DFT results

Formula  Symmetry  Case  Method  Remark  Result
the gas-phase dissociation CH2FCF3 → CF3CH2 + F  -  parent molecule: 1,1,1,2-tetrafluoroethane  PBE0-D3(BJ)//ωB97X-D3(BJ)  not checked against measurements  BDE at 0 K 4.58 eV
gaseous IrBr2  -  -  PBE0-D3(BJ)  spin-orbit coupling is treated only roughly  magnitude of the dipole moment 0.00 D; E(HOMO) -7.74 eV; theoretical frontier orbital energy gap 3.27 eV; zero point energy 3.9 kJ/mol; standard molar entropy S°_m(298 K) 311 J/(mol K); strongest IR band position (harmonic) 308 cm⁻¹
amorphous In-Zn oxide (In:Zn = 1:3)  -  O atom (bonded to 4 Zn at 1.94 to 2.22 Å), defect-free, quenched sample 4  LAK on r²SCAN geometries  such values missed their lab check; a learned potential made the glass  ¹⁷O quadrupole coupling constant (C_Q) 2.46 MHz
single gas-phase pair of neutral S and Br atoms  -  pair energy minus the sum of the isolated-atom energies, lowest state found  scalar-relativistic ωB97M-V  not checked against measurements  interaction energy at a separation of 0.5 Å 1124.1 eV; interaction energy at a separation of 0.6 Å 624.1 eV; interaction energy at a separation of 0.7 Å 373.9 eV; interaction energy at a separation of 0.8 Å 240.0 eV; interaction energy at a separation of 0.9 Å 159.2 eV; interaction energy at a separation of 1 Å 106.0 eV
Rh(211) surface reaction between an adsorbed hfac ligand and HCOOH* that produces H(hfac)* and HCOO*  -  Hhfac: hexafluoroacetylacetone (enol), hfac: hexafluoroacetylacetonate  rev-vdW-DF2  not checked against measurements  reaction energy relative to isolated adsorbed species, without coadsorbate interactions -0.68 eV
hexagonal WS$_{2}$ (2H, P63/mmc) with 6.25% P occupancy of the S site (2.3×10²¹ P atoms/cm³)  -  layered crystal in bulk form, neutral dopant superlattice, r2SCAN+rVV10 cell parameters of the undoped host, SOC excluded  r²SCAN on r²SCAN+rVV10 geometries  the same calculation in HSE06 missed its lab check  optical mass for E ∥ c in the rigid-band model of the undoped crystal at matched hole density 1.12 m0; m$_{opt}$,⊥c of the pristine host under rigid-band hole doping to the same carrier concentration 0.761 m0
bond scission of adsorbed CH$_{3}$C(CH$_{3}$)O that gives CH$_{3}$CCH$_{3}$* and O* on tungsten (110)  -  -  rev-vdW-DF2  this method missed its lab check  activation energy (E$_{a}$) relative to the adsorbed reactant state 0.21 eV; transition-state energy referenced to the vapour-phase reactant -1.75 eV
tetragonal titanium trialuminide (103)  No. 139  outer planes as cut: Ti/Al/Al/Al at depths of 0.0/0.6/1.1/1.7 Å, axes: 3.8 × 3.8 × 8.6 Å  rev-vdW-DF2  not checked against measurements  work function 3.5 eV
bare Ru(0001) substrate  -  ordered monolayer of the sulfonic acid C8H18O3S (R-SO3H → RSO3* + ½ H2, R = octyl), areal density 3.17 nm⁻², 1-molecule supercell  rev-vdW-DF2  this kind of calculation missed its lab check; such changes were mostly too negative  work-function modification Δϕ due to the coating -2.49 eV
gaseous PH2(NH2)⁺  -  doublet, cation of: aminophosphine  ωB97X-D3(BJ)  -  Hirshfeld partial charge on phosphorus 0.52 e; Hirshfeld atomic charge of each terminal H bound to the P centre 0.10 e; Hirshfeld partial charge on the amido ligand 0.29 e; Hirshfeld spin density on P 0.58; Hirshfeld spin population ρ$_{spin}$ of each single-atom H substituent on the central P 0.05; amido ligand spin population (Hirshfeld) 0.32
the reaction Ti(N(CH3)2)* → Ti* + N(CH3)2* on N/Ti-terminated TiN(100)  -  -  harmonic transition-state theory on optB88-vdW//rev-vdW-DF2  the same calculation in rev-vdW-DF2 missed its lab check on barriers; an earlier saddle may be higher  log10 k$_{f}$(200 °C) in s⁻¹ -0.8; log10 k$_{f}$(300 °C) in s⁻¹ 1.6; log10 k$_{f}$(400 °C) in s⁻¹ 3.2; log10 of the reverse reaction rate per site in s⁻¹ at unit coverages and 300 °C 11.3
gas-phase ion-pair formation e⁻ + CH2=NH → H2CN⁺ (rearranged) + H⁻ + e⁻  -  parent molecule: methanimine  PBE0-D3(BJ)//ωB97X-D3(BJ)  not checked against measurements  thermodynamic energy threshold E$_{thr}$ at 0 K 10.58 eV